Simulation summary

rev-vdW-DF2//r2SCAN+rVV10 run on initially bare rutile-phase TiO₂(110) with O replaced by F (2 F per O) at an areal density of 3.5 O nm⁻², reaction O(surface) + F2(g) → 2 F(surface) + 1/2 O2(g), 1.15 nm² supercell (remark: not checked against measurements; sensitive to the slab's thickness) finished: mean reaction energy between zero coverage and this coverage = -4.51 eV
RPBE//r2SCAN+rVV10 run on hydroxylated α-quartz SiO₂(0001) (9.7 geminal silanols per nm²) with 9.7 OH per nm² exchanged for F, reaction OH(surface) + HF(g) → F(surface) + H2O(g), 1.44 nm² supercell (remark: not checked against measurements) finished: mean reaction energy between zero coverage and this coverage = -0.30 eV, coverage-averaged reaction energy, 6.3 nm⁻² → this coverage = -0.31 eV
HSE06//r2SCAN+rVV10 run on Si(110), with one H on each top Si atom, after adsorbing 2.4 HF per nm², reaction HF(g) → HF(surface, split or whole), 1.25 nm² cell (remark: r2SCAN+rVV10 missed its lab check on metals; a rebuilt layer, which a real surface needn't reach) finished: mean reaction energy between zero coverage and this coverage = -0.83 eV, coverage-averaged reaction energy, 1.6 nm⁻² → this coverage = -0.88 eV
r2SCAN+rVV10 run on fluorine-modified In₂O₃(111) (bixbyite, bare starting surface, 5.1 substitutions/nm², each replacing one O with 2 F), reaction O(surface) + F2(g) → 2 F(surface) + 1/2 O2(g), 1.78 nm² supercell (remark: not checked against measurements; a rebuilt layer, which a real surface needn't reach) finished: mean reaction energy between zero coverage and this coverage = -4.89 eV
r2SCAN+rVV10 run on amorphous HfO₂ after F-for-OH substitution at 6.7 nm⁻², from an initial OH coverage of 6.7 nm⁻², reaction OH(surface) + HF(g) → F(surface) + H2O(g), 1.20 nm² supercell (remark: not checked against measurements; a rebuilt layer, which a real surface needn't reach; one patch of a glass that a learned potential made) finished: mean reaction energy between zero coverage and this coverage = -0.39 eV, coverage-averaged reaction energy, 5.0 nm⁻² → this coverage = -0.15 eV
rev-vdW-DF2//r2SCAN+rVV10 run on initially bare CoSi2(111), ending in a Si-Co-Si trilayer, after adsorbing 8.2 F per nm², reaction 1/2 F2(g) → F(surface), 1.10 nm² supercell (remark: not checked against measurements) finished: mean reaction energy between zero coverage and this coverage = -4.11 eV, coverage-averaged reaction energy, 3.6 nm⁻² → this coverage = -4.34 eV
RPBE//r2SCAN+rVV10 run on initially clean Al(110) after adsorption of 17.8 O atoms per nm², reaction H2O(g) → O(surface) + H2(g), 0.90 nm² supercell (remark: r2SCAN+rVV10 missed its lab check; a rebuilt layer, which a real surface needn't reach) finished: mean reaction energy between zero coverage and this coverage = -1.96 eV
r2SCAN+rVV10 run on initially bare monoclinic ZrO₂ (1̄11) surface after exchanging 1.5 O nm⁻² for 2 Br apiece, reaction O(surface) + Br2(g) → 2 Br(surface) + 1/2 O2(g), 1.33 nm² supercell (remark: not checked against measurements) finished: mean reaction energy between zero coverage and this coverage = -0.97 eV
(RPA+rSE)@PBEsol//r2SCAN+rVV10 run on Si₀.₅Ge₀.₅(100)-(2×1) with one H on each dimer atom, after exchanging 4.9 H per nm² for F, reaction H(surface) + HF(g) → F(surface) + H2(g), 1.23 nm² supercell (remark: r2SCAN+rVV10 missed its lab check on metals; a rebuilt layer, which a real surface needn't reach; one random arrangement of the alloy) finished: mean reaction energy between zero coverage and this coverage = -0.94 eV
RPBE//r2SCAN+rVV10 run on initially clean Mo(100) after adsorption of 2.5 N atoms per nm², reaction NH3(g) → N(surface) + 3/2 H2(g), 0.79 nm² supercell (remark: r2SCAN+rVV10 missed its lab check; r2SCAN+rVV10's magnetism here may be an artefact) finished: mean reaction energy between zero coverage and this coverage = -1.24 eV
HSE06//r2SCAN+rVV10 run on HF-modified α-MoO₃(010) (1.5 molecules/nm² adsorbed on the bare surface), reaction HF(g) → HF(surface, split or whole), 1.29 nm² supercell (remark: not checked against measurements; the slab may be too thin) finished: mean reaction energy between zero coverage and this coverage = -0.18 eV, coverage-averaged reaction energy, 0.8 nm⁻² → this coverage = -0.30 eV
r2SCAN+rVV10 run on AlN(10-10), with one NH2 on each top Al and one H on each top N, after adsorbing 2.2 HF per nm², reaction HF(g) → HF(surface, split or whole), 0.93 nm² cell (remark: not checked against measurements) finished: mean reaction energy between zero coverage and this coverage = -1.86 eV, coverage-averaged reaction energy, 1.1 nm⁻² → this coverage = -1.87 eV
RPBE//r2SCAN+rVV10 run on clean p(2×2)-reconstructed Ge(100) surface with asymmetric (buckled) dimers after uptake of 7.8 Br atoms/nm², reaction Br(g) → Br(surface), 1.28 nm² supercell (remark: r2SCAN+rVV10 missed its lab check on metals; a rebuilt layer, which a real surface needn't reach) finished: mean reaction energy between zero coverage and this coverage = -2.27 eV
r2SCAN+rVV10 run on initially bare Ag(100), after adsorbing 9.0 Br per nm², reaction HBr(g) → Br(surface) + 1/2 H2(g), 1.33 nm² cell (remark: this method missed its lab check; a rebuilt layer, which a real surface needn't reach) finished: mean reaction energy between zero coverage and this coverage = -1.07 eV
RPBE//r2SCAN+rVV10 run on originally adsorbate-free (111) facet of bixbyite Y₂O₃ after an uptake of 0.5 HF per nm², reaction HF(g) → HF(surface, split or whole), 1.94 nm² supercell (remark: not checked against measurements) finished: mean reaction energy between zero coverage and this coverage = -2.46 eV
RPBE//r2SCAN+rVV10 run on initially clean Ir(111) after adsorption of 5.2 Br atoms per nm², reaction 1/2 Br2(g) → Br(surface), 0.76 nm² supercell (remark: r2SCAN+rVV10 missed its lab check) finished: mean reaction energy between zero coverage and this coverage = -1.12 eV, coverage-averaged reaction energy, 3.9 nm⁻² → this coverage = -1.03 eV
rev-vdW-DF2//r2SCAN+rVV10 run on initially clean Cu(100) after adsorption of 1.0 O atoms per nm², reaction 1/2 O2(g) → O(surface), 1.01 nm² supercell (remark: r2SCAN+rVV10 missed its lab check) finished: mean reaction energy between zero coverage and this coverage = -2.00 eV
HSE06//r2SCAN+rVV10 run on rearranged configuration of a-Al₂O₃ with surface OH after HF adsorption at 1.8 molecules/nm², reaction HF(g) → HF(surface, split or whole), 1.11 nm² supercell (remark: not checked against measurements; a rebuilt layer, which a real surface needn't reach; one patch of a glass that a learned potential made) finished: mean reaction energy between zero coverage and this coverage = -1.44 eV, coverage-averaged reaction energy, 0.9 nm⁻² → this coverage = -1.12 eV
HSE06//r2SCAN+rVV10 run on reconstructed bare β-Si₃N₄(0001) after substitution of F for N (2.0 N sites per nm², 3 F per site), reaction N(surface) + 3 HF(g) → 3 F(surface) + NH3(g), 1.50 nm² supercell (remark: not checked against measurements; a rebuilt layer, which a real surface needn't reach; its edge-sharing tetrahedra may be unusually reactive) finished: mean reaction energy between zero coverage and this coverage = -9.01 eV, coverage-averaged reaction energy, 1.3 nm⁻² → this coverage = -9.80 eV
HSE06//r2SCAN+rVV10 run on initially bare wurtzite ZnO(101̄0) with 4.5 O per 100 Å² replaced by S, reaction O(surface) + 1/2 S2(g) → S(surface) + 1/2 O2(g), 1.34 nm² supercell (remark: not checked against measurements) finished: mean reaction energy between zero coverage and this coverage = 0.61 eV
rev-vdW-DF2//r2SCAN+rVV10 run on Br-adsorbed NiSi(010) (3.5 atoms/nm² on the bare surface, Pnma setting with b shortest), reaction 1/2 Br2(g) → Br(surface), 1.13 nm² supercell (remark: not checked against measurements; a rebuilt layer, which a real surface needn't reach; the starting surface has a lower form) finished: mean reaction energy between zero coverage and this coverage = -1.86 eV, coverage-averaged reaction energy, 0.9 nm⁻² → this coverage = -1.82 eV
rev-vdW-DF2//r2SCAN+rVV10 run on 1L-MoS₂ after S → O exchange of 11.5 S per nm², reaction S(surface) + H2O(g) → O(surface) + H2S(g), 1.40 nm² supercell (remark: not checked against measurements) finished: mean reaction energy between zero coverage and this coverage = 1.37 eV, coverage-averaged reaction energy, 8.6 nm⁻² → this coverage = 1.57 eV
RPBE//r2SCAN+rVV10 run on initially clean Pt(111) after adsorption of 15.0 Cl atoms per nm², reaction Cl(g) → Cl(surface), 0.80 nm² supercell (remark: r2SCAN+rVV10 missed its lab check; a rebuilt layer, which a real surface needn't reach; r2SCAN+rVV10's magnetism here may be an artefact) finished: mean reaction energy between zero coverage and this coverage = -1.86 eV
r2SCAN+rVV10 run on initially unpassivated RuAl(110) with hydrogen adsorbed to an areal density of 8.0 atoms/nm², reaction 1/2 H2(g) → H(surface), 1.00 nm² supercell (remark: this method missed its lab check; r2SCAN+rVV10's magnetism here may be an artefact) finished: mean reaction energy between zero coverage and this coverage = -0.84 eV, coverage-averaged reaction energy, 4.0 nm⁻² → this coverage = -0.87 eV